Simulation summary

* gas-phase ion-pair formation e⁻ + 1-C4F8 → CF3CF2CFCF⁺ (rearranged) + F⁻ + e⁻, parent molecule: octafluoro-1-butene: B2GP-PLYP-D3(BJ)//ωB97X-D3(BJ) (remark: not checked against measurements) minimum energy thermochemically required for the reaction at 0 K 9.47 eV